PBEsol run on Fr8Pd4SbAs3 (Imm2) finished: calculated energy gap = 0.00 eV
HSE06+D3 run on hexachlorobenzene (C6Cl6) finished: calculated energy gap = 4.65 eV
TPSSh run on Mg4Bi2O (I4/mmm) finished: calculated energy gap = 0.30 eV
r²SCAN-L run on tetragonal Fe-Co compound FeCo8 (I4/mmm, #139), +2% [100] uniaxial strain finished: calculated energy gap = 0.00 eV